First-principles data

DFT (LDA) predicts that spinel Sn3N4 has a Voigt–Reuss–Hill shear modulus of 116.0 GPa, a modulus of elasticity (Hill average) of 286.8 GPa, a stiffness matrix element C11 of 284.7 GPa, a stiffness matrix element C12 of 129.1 GPa and a stiffness matrix element C44 of 151.6 GPa. In the lab, it shows a shear modulus of 64 GPa (γ, spinel, nanoindentation).
DFT-PBE predicts that InAlO3 (R-3c, No. 167) has a hole eff. mass (directional harmonic avg.) of 1.829 m_0, a Voigt–Reuss–Hill shear modulus of 70.84 GPa, a modulus of elasticity (Hill average) of 187.9 GPa, a stiffness matrix element C11 of 309.2 GPa and a stiffness matrix element C12 of 209.7 GPa.
MACE-MPA-0+D3(BJ) (machine-learned potential) predicts that Sn2GeSiO8 (I-4, No. 82) (under biaxial strain of -0.8% in the (110) plane) has an average volume per atom of 10.1 A^3/atom.
r2SCAN+rVV10 gives CuSn3O4 (P4mm) (+3% biaxial strain in the (001) plane) an average volume per atom of 16.7 A^3/atom.